Simulation summary

Crystal & Case & Method & Remark & Result \\
\hline
gaseous MoBr3 & name: molybdenum tribromide & PBE0-D3(BJ)//ωB97X-D3(BJ) & not checked against measurements & IE_v 8.78 eV; IP_ad 8.64 eV; EA_v 2.04 eV; EA (adiabatic) 2.63 eV; E(neutral) − E(anion) at the anion's equilibrium geometry 3.16 eV \\
gaseous Ru(PhEt)(chd) & name: (1,3-cyclohexadiene)(ethylbenzene)ruthenium & r²SCAN-D4//ωB97X-D3(BJ) & not checked against measurements & IE_v 6.68 eV; IP_ad 6.10 eV \\
gaseous AsH2(OtBu) & name: (tert-butoxy)arsine & PBE0-D3(BJ)//ωB97X-D3(BJ) & not checked against measurements & IE_v 9.45 eV \\
gaseous SiCpH & name: (cyclopentadienyl)hydridosilicon & CCSD(T)//ωB97X-D3(BJ) & not checked against measurements & IE_v 8.40 eV; IP_ad 7.51 eV; EA_v 0.13 eV; adiabatic EA (anion rearranges during geometry optimization) 0.56 eV; vertical detachment energy of the rearranged anion 1.14 eV \\
gaseous SeO(OH)2 & name: dihydroxooxoselenium & r²SCAN-D4//ωB97X-D3(BJ) & not checked against measurements & IE_v 10.71 eV; IP_ad 10.40 eV; adiabatic electron affinity for forming the anion as weakly bound fragments 1.91 eV; vertical electron detachment energy of the weakly bound anionic fragment complex 2.68 eV \\
gaseous BMe(OH)2 & name: dihydroxy(methyl)borane & r²SCAN-D4//ωB97X-D3(BJ) & not checked against measurements & IE_v 11.34 eV; IP_ad 10.22 eV \\
gaseous H2 & name: hydrogen & ωB97M-V//ωB97X-D3(BJ) & - & IE_v 16.51 eV; IP_ad 15.31 eV \\
gaseous Cp & name: cyclopentadienyl radical & r²SCAN-D4//ωB97X-D3(BJ) & not checked against measurements & IE_v 8.32 eV; EA_v 1.51 eV; E(neutral) − E(anion) at the anion's equilibrium geometry 1.87 eV \\
gaseous Hf(NMe2)3 & name: tris(dimethylamido)hafnium & B2GP-PLYP-D3(BJ)//ωB97X-D3(BJ) & not checked against measurements & IE_v 5.33 eV; IP_ad 5.17 eV \\
gaseous WCl5(OH) & name: pentachloro(hydroxo)tungsten & ωB97M-V//ωB97X-D3(BJ) & not checked against measurements & IE_v 11.04 eV; IP_ad 9.90 eV \\
gaseous GeMe3(NH2) & name: aminotrimethylgermane & ωB97M-V//ωB97X-D3(BJ) & not checked against measurements & IE_v 9.10 eV; IP_ad 8.42 eV \\
gaseous TiOCl2 & name: dichlorooxotitanium & ωB97M-V//ωB97X-D3(BJ) & not checked against measurements & IE_v 11.83 eV; IP_ad 11.12 eV; EA_v 2.30 eV; EA (adiabatic) 2.63 eV; E(neutral) − E(anion) at the anion's equilibrium geometry 2.95 eV \\
gaseous InMe2(GeH3) & name: (germyl)dimethylindium & r²SCAN-D4//ωB97X-D3(BJ) & not checked against measurements & IE_v 8.51 eV; IP_ad 7.71 eV; EA_v 0.24 eV; EA (adiabatic) 0.84 eV; E(neutral) − E(anion) at the anion's equilibrium geometry 1.52 eV \\
gaseous BCl(NMe2) & name: chloro(dimethylamido)boron & B2GP-PLYP-D3(BJ)//ωB97X-D3(BJ) & not checked against measurements & IE_v 7.83 eV; IP_ad 6.35 eV; EA_v 0.02 eV; EA (adiabatic) 0.44 eV; E(neutral) − E(anion) at the anion's equilibrium geometry 1.02 eV \\
gaseous Zn(SMe) & name: (methanethiolato)zinc & B2GP-PLYP-D3(BJ)//ωB97X-D3(BJ) & not checked against measurements & IE_v 7.80 eV; IP_ad 7.75 eV; EA_v 1.40 eV; EA (adiabatic) 1.63 eV; E(neutral) − E(anion) at the anion's equilibrium geometry 1.88 eV \\
gaseous Zn(allyl)2 & name: bis(allyl)zinc & r²SCAN-D4//ωB97X-D3(BJ) & not checked against measurements & IE_v 7.54 eV; IP_ad 7.30 eV; adiabatic EA (anion rearranges during geometry optimization) 0.25 eV; vertical detachment energy of the rearranged anion 0.93 eV \\